First-principles data

compound; system; theory; remark; result
extra H atom at an interstitial site near the amorphous Al2O3/amorphous InGa3Zn2O8 interface; 0.6 Å inside a-InGa3Zn2O8 from interface 1, coordinated by 1 O (q = +1) or 1 Zn (q = -1); HISS; "one site in one model; one charge is only metastable; the glass itself may hold the carrier; its depth differs with its charge; the same calculation in HSE06 missed its lab check"; +1/-1 trap level above the valence band edge of amorphous InGa3Zn2O8 4.23 eV
O vacancy near the amorphous HfO2/amorphous InGa3Zn2O8 interface; 0.1 Å from interface 2 on the amorphous HfO2 side; DFT-r2SCAN; "one site in one model; one charge is only metastable; the same calculation in HSE06 missed its lab check"; +1/0 trap level above the valence band edge of amorphous InGa3Zn2O8 1.73 eV